Computed values

RbKMg<sub>2</sub>BiSb in Aem2
functional: SevenNet-0 (machine-learned potential)
average volume per atom: 36 A^3/atom